Simulation summary

formula  symmetry  theory  result
BaMgTiF₇  P2₁/c, monoclinic  r2SCAN+U  hydrostatic pressure coefficient of the energy gap -1.2 meV/GPa; computed ∂Eg/∂(ln V) 0.07 eV; computed direct-gap volume deformation potential aV 0.02 eV; volume dependence of the magnetic moment, ∂ln m/∂ln V -0.02; incompressibility K 61.3 GPa
Na₂MnO₂  C2/c, monoclinic  r2SCAN+U  hydrostatic pressure coefficient of the energy gap 31.8 meV/GPa; computed ∂Eg/∂(ln V) -2.03 eV; computed direct-gap volume deformation potential aV -1.77 eV; volume dependence of the magnetic moment, ∂ln m/∂ln V 0.07; incompressibility K 63.8 GPa
wadeite (K₂ZrSi₃O₉)  -  DFT-r2SCAN  hydrostatic pressure coefficient of the energy gap 83.5 meV/GPa; computed ∂Eg/∂(ln V) -5.61 eV; computed direct-gap volume deformation potential aV -4.56 eV; incompressibility K 67.3 GPa
Ba2Sn3O8  C2/m  DFT-r2SCAN  hydrostatic pressure coefficient of the energy gap 41.7 meV/GPa; computed ∂Eg/∂(ln V) -4.36 eV; computed direct-gap volume deformation potential aV -6.10 eV; incompressibility K 104 GPa
La₂Ta₃O₈S₂  Pnnm, orthorhombic  DFT-r2SCAN  hydrostatic pressure coefficient of the energy gap -0.1 meV/GPa; computed ∂Eg/∂(ln V) 0.01 eV; computed direct-gap volume deformation potential aV -0.17 eV; incompressibility K 145 GPa
YCl₄  C2/m, monoclinic  r2SCAN+rVV10  hydrostatic pressure coefficient of the energy gap 79.1 meV/GPa; computed ∂Eg/∂(ln V) -0.44 eV; incompressibility K 5.5 GPa
C₁₈H₁₈N₂  P1̄, triclinic  r2SCAN+rVV10  hydrostatic pressure coefficient of the energy gap -139 meV/GPa; computed ∂Eg/∂(ln V) 1.62 eV; computed direct-gap volume deformation potential aV 1.51 eV; incompressibility K 11.7 GPa
GeVO4  Cmmm  r2SCAN+U  hydrostatic pressure coefficient of the energy gap 1.4 meV/GPa; computed ∂Eg/∂(ln V) -0.36 eV; computed direct-gap volume deformation potential aV -0.38 eV; volume dependence of the magnetic moment, ∂ln m/∂ln V 0.38; incompressibility K 261 GPa
ZnP2N4  R-3  DFT-r2SCAN  hydrostatic pressure coefficient of the energy gap 25.2 meV/GPa; computed ∂Eg/∂(ln V) -5.71 eV; incompressibility K 226 GPa
Ba₄PbO₅  I4, tetragonal  DFT-r2SCAN  hydrostatic pressure coefficient of the energy gap -33.0 meV/GPa; computed ∂Eg/∂(ln V) 2.27 eV; computed direct-gap volume deformation potential aV 1.32 eV; incompressibility K 68.7 GPa
Sr4TeSe3  P2/c  r2SCAN+rVV10  hydrostatic pressure coefficient of the energy gap -53.4 meV/GPa; computed ∂Eg/∂(ln V) 2.33 eV; computed direct-gap volume deformation potential aV 2.33 eV; incompressibility K 43.7 GPa
Sr3Cu3(PO4)4  P21/c  DFT-r2SCAN  hydrostatic pressure coefficient of the energy gap 1.2 meV/GPa; computed ∂Eg/∂(ln V) -0.08 eV; computed direct-gap volume deformation potential aV -0.17 eV; volume dependence of the magnetic moment, ∂ln m/∂ln V 0.07; incompressibility K 69.5 GPa
Ba₄CaZr₅O₁₅  P4/m, tetragonal  DFT-r2SCAN  hydrostatic pressure coefficient of the energy gap 14.9 meV/GPa; computed ∂Eg/∂(ln V) -2.45 eV; incompressibility K 164 GPa
InSbS3  Pnma  r2SCAN+rVV10  hydrostatic pressure coefficient of the energy gap -71.2 meV/GPa; computed ∂Eg/∂(ln V) 2.39 eV; computed direct-gap volume deformation potential aV 2.82 eV; incompressibility K 33.6 GPa
KTaSiS5  P-1  DFT-r2SCAN  hydrostatic pressure coefficient of the energy gap -92.0 meV/GPa; computed ∂Eg/∂(ln V) 1.56 eV; computed direct-gap volume deformation potential aV 2.24 eV; incompressibility K 17.0 GPa
RbSnS4  P21/c  r2SCAN+rVV10  hydrostatic pressure coefficient of the energy gap -8.9 meV/GPa; computed ∂Eg/∂(ln V) 0.18 eV; computed direct-gap volume deformation potential aV 0.14 eV; incompressibility K 20.1 GPa